Simulation summary

Task: estimate the r²SCAN result for cubic KClO4 (space group F-43m, no. 216).
Answer: density 2.22 g/cc, E_hull (compound itself excluded from the hull) 86 meV/atom and cohesion energy 2.93 eV atom⁻¹
Experiment gives it a density of 2.177 g/cm³ (cubic, 613 K, X-ray density, X-ray powder diffraction).

Q: What does r²SCAN give for CeAsS (space group P4/nmm, no. 129)?
A: The computed energy band gap is 0.00 eV.

Q: What does PBE give for TbRuGe (space group Pnma, no. 62)?
A: The volume per atom is 19.0 Å³ per atom.

Q: What does r2SCAN+rVV10 give for HgSnMo2S4 (space group R-3m)?
A: The magnetic moment per atom is 0.00 Bohr magnetons per atom.

Task: estimate the HSE06 result for Tl2CdF4 (space group P-3m1, no. 164).
Answer: computed energy band gap 4.04 eV

Q: What does r²SCAN give for PrBeAl2 (space group Cmcm)?
A: The bulk modulus B is 74 GPa.

Task: estimate the PBEsol result for HfZrNi6 (space group P63/mmc).
Answer: heat of formation -0.52 eV atom⁻¹

Task: estimate the PBE result for BaLaTi2O6 (space group Fm-3m).
Answer: heat of formation -3.15 eV atom⁻¹